- Ag₂CuAl₄ (R3̄m): MACE-MPA-0 (machine-learned potential) (remark: without LO-TO splitting) highest-frequency Γ mode without LO–TO splitting 256 cm^-1